Computed values

Formula & Case & Theory & Remark & Result \\
\hline
wurtzite AlN with Zn on 8.33% of the cation sites and Hf on 8.33% of the cation sites & (0001) film at -1% biaxial strain, one quasi-random Al40Zn4Hf4N48 cell & r2SCAN & not checked against measurements & open-circuit LA velocity along c, v_L^D 9.20 km s⁻¹ \\
TS3 (Si–N bond cleavage, Si nitride model cluster Si(NH2)2F-NHSiH3, aqueous OH⁻ etchant) & 1 further explicit water, etchant at 1 mol/L, associative path; at this point: Si-N breaks and H transfer & B3LYP-D4/C-PCM & - & silicon–nitrogen separation along the bond to the leaving group 2.368 Å; magnitude of the imaginary wavenumber 139 cm^-1 \\
rutile TiO2 & (110) film at -2% biaxial strain, space group Imma, the ideal rutile cell's axes a ≤ b, single domain at 0 K and fixed strain & PBEsol & the same calculation in r2SCAN+rVV10 missed its lab check; undoped rutile TiO2 comes out much too soft & average static permittivity ⟨ε_s⟩ 110; zero-frequency dielectric constant for E ⊥ film plane 102; static dielectric constant ε_0 in the a direction 83.3; static permittivity in the b direction 83.3; c-axis static dielectric constant 163 \\
short-circuited Al(001)/PbTiO3(001)/Al(001) capacitor with a tetragonal P4mm film & 17 cation planes thick, ending in TiO2, fcc Al strained to fit the film, abrupt single-domain model, planes counted from the interface that the polarization points away from & r²SCAN+rVV10 & not checked against measurements & Fermi-level density of states of cation layer 7 0.20 per eV per cation; Fermi-level density of states of cation layer 8 0.0025 per eV per cation; Fermi-level density of states of cation layer 9 0.23 per eV per cation; Fermi-level density of states of cation layer 10 0.0034 per eV per cation; Fermi-level density of states of cation layer 11 0.33 per eV per cation; Fermi-level density of states of cation layer 12 0.0050 per eV per cation \\